According to CCSD(T)//ωB97X-D3(BJ), the gas-phase ion-pair formation e⁻ + H2S2 → SH⁺ + SH⁻ + e⁻ (parent molecule: disulfane) (remark: not checked against measurements) has a thermochemical threshold energy at 0 K of 10.71 eV.

According to r²SCAN, Y-substituted wurtzite GaN (41.7% cation-site substitution) (no applied stress, one quasirandom Ga28Y20N48 supercell, lowest-energy route found for polarity inversion of 48 f.u., path unconstrained) (remark: not checked against measurements) has a switching barrier of 43.2 meV per formula unit.

At the optB88-vdW//rev-vdW-DF2 level, the (111) surface of RhAl [Pm-3m] (outer planes as cut: Rh/Al/Rh/Al at depths of 0.0/0.9/1.7/2.6 Å) (remark: not checked against measurements) shows a work function of 4.92 eV.

According to r²SCAN, an In atom (bonded to 5 O; to 6 O without the defect; 2.35 Å from the defect) at an O vacancy (charge +2; the missing O was bonded to 2 In and 1 Ga; nearest metals In at 2.1 Å, In at 2.4 Å, Ga at 2.6 Å, Ga at 3.6 Å and In at 3.7 Å) in a-In-Ga-O (cation ratio In:Ga = 1:1) (remark: such values missed their lab check, which had only other elements; a learned potential made the glass; includes a lasting rearrangement of the glass) has a quadrupole coupling C_Q of ¹¹⁵In of 209 MHz and a field-gradient asymmetry η of 0.38.

According to DFT-LDA, Al/Ta co-substituted rutile TiO2 (1 Al and 1 Ta per 8 f.u., each replacing one Ti) (most stable configuration found, (001)-oriented film, -2% in-plane biaxial strain, Cm symmetry, axes of the ideal rutile cell, a ≤ b, monodomain, fixed strain, 0 K) (remark: the same calculation in r2SCAN+rVV10 missed its lab check; the cell is polar, so this may be a frozen ferroelectric's response; undoped rutile TiO2 comes out much too soft) has a mean static permittivity of 109, a static permittivity normal to the film of 84.7, a static permittivity along a of 122, a static permittivity along b of 122 and a static permittivity along c of 84.7.

According to PBEsol (partly with r2SCAN force constants) + T-matrix and Boltzmann transport, a Cl dopant on a P site in zincblende gallium(III) phosphide (q = +2, n_def = 1 × 10²⁰ cm⁻³, no scattering by free carriers) (remark: the same calculation in r2SCAN missed its lab check on dopants that give free carriers; the defect's scattering is probably a little low) has a reduction of the lattice thermal conductivity at 300 K of 63 % and an added thermal resistivity at 300 K of 18 m K/kW.

According to CCSD(T)-corrected RPA+rSE//r2SCAN+rVV10, adsorbed Mo(CO)6 on β-Si3N4(0001) terminated with 6.0 F plus 6.0 NH per nm² (undissociated, 0.67 molecules/nm²) (remark: not checked against measurements) has an adsorption energy (negative if bound) of -0.49 eV.

According to ωB97X-D3(BJ), gaseous GaMe(CF3) (name: methyl(trifluoromethyl)gallium) has a zero-point energy of 1.324 eV.